Simulation summary

* Cs2NiO2 (I4/mmm), (110) surface, 9.2 Å film: DFT (PBEsol) E_vac − E_CBM 2.77 eV